DFT results

Formula	Space group	System	Method	Result
orthorhombic cadmium indium gallium sulfide (CdInGaS₄)	P222, orthorhombic	-	MACE-MPA-0 (machine-learned potential)	ΔHf -0.6 eV atom⁻¹
zeta′-Ag₂Ga	-	-	DFT (PBEsol)	average volume per atom 16 Å^3/atom
trigonal hafnium tungsten aluminum carbide (Hf₂W₂AlC₃)	P-3m1, trigonal	-	SevenNet-l3i5 (machine-learned potential)	elastic constant C11 256.9 GPa; elastic constant C12 117.0 GPa; elastic constant C13 117.8 GPa; elastic constant C33 210.7 GPa; elastic constant C44 -6.22 GPa
Hf1 S2 Ta1 Te2	-	2D sheet, both in-plane lattice constants changed by +0.5%	PET-OMat-S (machine-learned potential)	strain energy 0.420 meV atom⁻¹; avg. in-plane σ2D (tension > 0) 0.348 N/m